orthorhombic Sc$_{5}$Bi$_{2}$Sb$_{2}$ (Cmce, orthorhombic)
functional: r2SCAN
E$_{f}$: -0.90 eV per atom

monoclinic PdAg$_{8}$Au$_{3}$ (P2/m, monoclinic)
functional: r2SCAN
remark: metallic, and in good metals electrons carry most of the heat
Pugh ratio (K/G): 3.78
longitudinal speed of sound: 3.60 km/s
transverse elastic wave velocity v$_{t}$: 1.59 km/s
Debye-averaged speed of sound: 1.80 km/s
Debye temperature (Θ$_{D}$): 208 K
κ$_{L}$,min: 0.57 W/(m K)

orthorhombic Y$_{2}$TaRu$_{3}$ (Cmmm, orthorhombic)
functional: r2SCAN
lightness in the CIE L*a*b* color space: 75
a*: 2
yellowness (b*): 2
CIELAB chroma C*: 3

hexagonal Sc$_{3}$Al (P6$_{3}$/mmc, hexagonal)
functional: r2SCAN
ε$_{2}$^inter(0.5 eV): 28
ε$_{2}$^inter(0.75 eV): 28
ε$_{2}$^inter(1 eV): 31
ε$_{2}$^inter(1.25 eV): 34
ε$_{2}$^inter(1.5 eV): 23
ε$_{2}$^inter(2 eV): 16

orthorhombic SiSeS (Ima2, orthorhombic)
functional: r²SCAN+rVV10
main component V$_{zz}$ of the EFG tensor at Si: 0.35 ×10²¹ V/m²
Si-site field-gradient asymmetry parameter: 0.62
main component V$_{zz}$ of the EFG tensor at Se: -31.9 ×10²¹ V/m²
Se-site field-gradient asymmetry parameter: 0.40
main component V$_{zz}$ of the EFG tensor at S: -12.7 ×10²¹ V/m²
S-site field-gradient asymmetry parameter: 0.67

monoclinic SrVF$_{7}$ (P2$_{1}$/m, monoclinic)
functional: r2SCAN
shear modulus: 29.1 GPa
Young's modulus E: 74.6 GPa
ν: 0.28
density: 4.09 g/cm³
bulk modulus: 56.1 GPa
universal elastic anisotropy (A$_{U}$): 0.44

hexagonal Sc$_{6}$OsTe$_{2}$ (P-62m, hexagonal)
functional: r2SCAN
occupation n_3d per Sc atom: 1.9
occupied Sc 3d band center relative to the Fermi level: -1.77 eV
occupation n_5d per Os atom: 7.2
occupied Os 5d band center relative to the Fermi level: -2.61 eV
occupation n_5s per Te atom: 1.7
occupied Te 5s band center relative to the Fermi level: -12.87 eV

Mn3S4 (P-1)
functional: r2SCAN
E$_{f}$: -0.95 eV per atom

ScAg8Zn4 (I4/mmm)
functional: r2SCAN
avg. Im ε$_{inter}$ for λ from 800 to 2500 nm: 49

AgAl4Te7 (Pmn21)
functional: r²SCAN+rVV10
V/N: 35.0 Å³ per atom

Rb2InSb2 (C2/m)
functional: r²SCAN+rVV10
reflectivity (450 nm): 39 %
reflectivity (550 nm): 34 %
reflectivity (633 nm): 34 %
reflectivity (650 nm): 34 %

Ti2MnPtC (P4/mmm)
functional: r2SCAN
occupation n_3d per Ti atom: 2.8
occupied Ti 3d band center relative to the Fermi level: -2.60 eV
occupation n_3d per Mn atom: 5.5
occupied Mn 3d band center relative to the Fermi level: -3.26 eV
occupation n_5d per Pt atom: 9.0
occupied Pt 5d band center relative to the Fermi level: -3.64 eV

Mg2RuGe2 (C2/m)
functional: r2SCAN
density of states at the Fermi level: 0.41 per eV per atom

cubic Mg$_{3}$TiNi$_{2}$ (Fd-3m, cubic)
functional: r2SCAN
remark: metallic, and in good metals electrons carry most of the heat
Wiedemann–Franz estimate of κ$_{e}$ at T = 300 K: 25 W/(m K)
Pugh ratio (K/G): 1.62
longitudinal speed of sound: 6.20 km/s
transverse elastic wave velocity v$_{t}$: 3.61 km/s
Debye-averaged speed of sound: 4.00 km/s
Debye temperature (Θ$_{D}$): 472 K
κ$_{L}$,min: 1.2 W/(m K)

orthorhombic K$_{2}$Au(IO$_{3}$)$_{5}$ (Cmc2$_{1}$, orthorhombic)
functional: r²SCAN shifted to the HSE06 gap
static refractive index n(0): 2.00
ε$_{inf}$: 3.99
refractive index n (λ = 589 nm): 2.07
optical anisotropy Δn in the long-wavelength limit: 0.217
birefringence Δn at 589 nm: 0.255
V$_{d}$: 17

tetragonal Hf$_{2}$RuAu (P4/mmm, tetragonal)
functional: r2SCAN
ε$_{2}$^inter(0.5 eV): 40
ε$_{2}$^inter(0.75 eV): 24
ε$_{2}$^inter(1 eV): 33
ε$_{2}$^inter(1.25 eV): 30
ε$_{2}$^inter(1.5 eV): 24
ε$_{2}$^inter(2 eV): 13

Ti2FeCoRh2Al2 (P-4m2)
functional: r2SCAN
Al quadrupolar coupling constant C$_{Q}$ (absolute value): 0.709 MHz
maximum aluminum nuclear quadrupole resonance (NQR) frequency: 0.191 MHz

tetragonal MgPd$_{2}$Ag (P4/mmm, tetragonal)
functional: r2SCAN
absorption cross section per unit volume of a small sphere in water from 400 to 700 nm: 20 μm²/μm³
absorption cross section per unit volume of a small sphere in water from 700 to 1350 nm: 7.4 μm²/μm³

rhombohedral B6Co12Tb (No. 166)
functional: r2SCAN
remark: 4f moments left out
slope of ln(magnetic moment) vs. ln(volume): 1.68
bulk modulus: 220 GPa

trigonal ZrRh$_{2}$In$_{2}$ (P-3m1, trigonal)
functional: r2SCAN
occupation n_4d per Zr atom: 2.8
occupied Zr 4d band center relative to the Fermi level: -2.61 eV
occupation n_4d per Rh atom: 8.4
occupied Rh 4d band center relative to the Fermi level: -2.50 eV
occupation n_5s per In atom: 1.1
occupied In 5s band center relative to the Fermi level: -6.06 eV

CaAl2F8 (C2/c)
functional: r²SCAN shifted to the HSE06 gap
static refractive index n(0): 1.38
ε$_{inf}$: 1.91
refractive index n (λ = 589 nm): 1.39
optical anisotropy Δn in the long-wavelength limit: 0.027
birefringence Δn at 589 nm: 0.027
V$_{d}$: 130

orthorhombic La$_{4}$NS$_{3}$ (Cmmm, orthorhombic)
functional: r2SCAN
ε$_{2}$^inter(0.5 eV): 69
ε$_{2}$^inter(0.75 eV): 38
ε$_{2}$^inter(1 eV): 14
ε$_{2}$^inter(1.25 eV): 6.8
ε$_{2}$^inter(1.5 eV): 3.9
ε$_{2}$^inter(2 eV): 1.5

orthorhombic Ta$_{2}$Nb$_{3}$Fe (Cmmm, orthorhombic)
functional: r²SCAN+SOC
MAE/V: 2.03 MJ/m³
MAE: 1.3 meV per magnetic atom

tetragonal Cs$_{2}$Th(AsO$_{4}$)$_{2}$ (I4$_{1}$/amd, tetragonal)
functional: HSE06
computed electronic band gap: 5.37 eV